Mo(NH3)P(PF3)3 adsorbed on Mo/N-terminated β-Mo2N(001) by r²SCAN+rVV10//rev-vdW-DF2 (remark: the same calculation in rev-vdW-DF2 missed its lab check; some starts fell apart, so it may be short-lived) => formation energy (against Mo(s), HF(g), PH3(g), NH3(g) and H2(g)) -11.23 eV
a-InZnO (In:Zn = 1:2), O atom (bonded to 1 In and 3 Zn at 1.94 to 2.24 Å), defect-free, quenched sample 6 by r²SCAN with semicore states (remark: such values missed their lab check; a learned potential made the glass) => quadrupole coupling C_Q of ¹⁷O 3.80 MHz
amorphous In-Ga-Zn oxide (In:Ga:Zn = 1:1:2), Ga atom (bonded to 4 O; 3.04 Å from the defect) at an O vacancy holding one H (charge -1; as H on metal; the missing O was bonded to 1 Ga and 2 Zn; nearest metals Zn at 1.6 Å, Ga at 1.7 Å, Zn at 2.1 Å, Zn at 3.2 Å and Ga at 3.3 Å) by r2SCAN meta-GGA (remark: such values missed their lab check; a learned potential made the glass; it may ionize in a larger cell; metals trap two of the electrons, and in HSE06 such forms are almost never as stable as charge +1) => quadrupole coupling C_Q of ⁷¹Ga -16.0 MHz, field-gradient asymmetry η 0.52
Rh (Fm-3m), Cu-N pair (Cu on Rh's site and interstitial N), 108-site supercell, 3.32 Å apart, sharing 3 host neighbours, N beside 6 Rh by RPBE on rescaled r²SCAN geometries (remark: not checked against measurements) => binding energy (positive if they attract) 0.167 eV